Computed values

compound, case, method, remark, result
reaction AlH2(acac)* → AlH(acac)* + H* on Al-terminated Ni2Al3(10-11), acac: acetylacetonate, harmonic transition-state theory on r²SCAN+rVV10//rev-vdW-DF2, the same calculation in rev-vdW-DF2 missed its lab check on barriers; a bond is so stretched that an adsorbate may be little more than its pieces, "200 °C forward rate constant, log10(k/s⁻¹) 8.5; 300 °C forward rate constant, log10(k/s⁻¹) 9.3; 400 °C forward rate constant, log10(k/s⁻¹) 9.9"
the reaction CHCCHCCH* → CHCCHCC* + H* on Ir(100), -, harmonic transition-state theory on RPBE//rev-vdW-DF2, -, "200 °C forward rate constant, log10(k/s⁻¹) 3.6; 300 °C forward rate constant, log10(k/s⁻¹) 5.3; 400 °C forward rate constant, log10(k/s⁻¹) 6.5; log10 of the reverse reaction rate per site in s⁻¹ at unit coverages and 300 °C 6.8"
reaction Sc(N(CH3)2)3* + H* → Sc(N(CH3)2)2* + HN(CH3)2* on Sc/Si-terminated ScSi(010) (axes c < a < b), -, harmonic transition-state theory on RPBE//rev-vdW-DF2, "the saddle is only one stage's, and another may be higher; DFT didn't follow the whole path", "lg(kf/s⁻¹) at 200 °C, site-normalised, unit coverages -6.1; lg(kf/s⁻¹) at 300 °C, site-normalised, unit coverages -2.9; lg(kf/s⁻¹) at 400 °C, site-normalised, unit coverages -0.5; log10 of the reverse reaction rate per site in s⁻¹ at unit coverages and 300 °C 6.1"
dehydrogenation of Hacac* to acac* and H* over Rh(100), "Hacac: acetylacetone (enol), acac: acetylacetonate", harmonic transition-state theory on optB88-vdW//rev-vdW-DF2, the same calculation in rev-vdW-DF2 missed its lab check on barriers, "200 °C forward rate constant, log10(k/s⁻¹) 5.3; 300 °C forward rate constant, log10(k/s⁻¹) 6.7; 400 °C forward rate constant, log10(k/s⁻¹) 7.8; log10 of the reverse reaction rate per site in s⁻¹ at unit coverages and 300 °C 5.1; log10 of the reaction probability per gas-surface collision at 300 °C 0.0"